Simulation summary

crystal & space group & theory & average DOS within approximately ±0.4 eV of the Fermi level [states/eV per atom] \\
\hline
trigonal ZrSn$_{3}$S$_{5}$Te$_{3}$ & P3m1, no. 156 & TM & 0.245 \\